DFT results

r2SCAN predicts that ordered Ga₀.₅Al₀.₅F₃ (Imma) has a G of 53 GPa and a tensile modulus of 129 GPa.